gas-phase reaction GeCl3(hfac) → GeCl3 + hfac, hfac: hexafluoroacetylacetonato by ωB97M(2)//PBE0-D3(BJ) (remark: not checked against measurements) => BDE at 298 K 300.1 kJ/mol
gas-phase reaction BMe2(OiPr) → BMe(OiPr) + Me by ωB97M-V//PBE0-D3(BJ) (remark: not checked against measurements) => BDE at 298 K 434.7 kJ/mol, G(products) − G(reactants) at 298 K and 1 bar 386 kJ/mol, G(products) − G(reactants) at 500 K and 1 bar 352 kJ/mol, G(products) − G(reactants) at 700 K and 1 bar 318 kJ/mol
gas-phase reaction CH3Cl → CH2Cl + H by PBE0-D3(BJ) => BDE at 298 K 399.3 kJ/mol, ΔS_rxn at 298 K and 1 bar 127 J/(mol K)
gas-phase reaction NiCl2 → NiCl + Cl by ωB97M(2)//PBE0-D3(BJ) => BDE at 298 K 349.2 kJ/mol